Computed values

Crystal; Space group; Theory; Result
Y3CuSiS7; P6_3; r2SCAN; "mean on site force constant (Y) 112 N/m; mean on site force constant (Cu) 112 N/m; mean on site force constant (Si) 313 N/m; mean on site force constant (S) 142 N/m"
sodium tin chloride (NaSn2Cl5); Pnnm; r2SCAN+rVV10; "mean on site force constant (Na) 32 N/m; mean on site force constant (Sn) 82 N/m; mean on site force constant (Cl) 52 N/m"
silver ruthenium oxide (AgRuO3); R-3; r2SCAN; "mean on site force constant (Ag) 59 N/m; mean on site force constant (Ru) 488 N/m; mean on site force constant (O) 184 N/m"
intermetallic KGa3; I-4m2; r2SCAN; "mean on site force constant (K) 24 N/m; mean on site force constant (Ga) 99 N/m"
TlSrPS4; Pnma; r2SCAN+rVV10; "mean on site force constant (Tl) 24 N/m; mean on site force constant (Sr) 71 N/m; mean on site force constant (P) 376 N/m; mean on site force constant (S) 137 N/m"
copper indium oxide (Cu3In3O8); P2_1/c; r2SCAN; "mean on site force constant (Cu) 280 N/m; mean on site force constant (In) 234 N/m; mean on site force constant (O) 199 N/m"
MgInAlS4; I-4; r2SCAN; "mean on site force constant (Mg) 107 N/m; mean on site force constant (In) 165 N/m; mean on site force constant (Al) 215 N/m; mean on site force constant (S) 143 N/m"
MnB4O7; Cmcm; r2SCAN+U; "mean on site force constant (Mn) 167 N/m; mean on site force constant (B) 500 N/m; mean on site force constant (O) 420 N/m"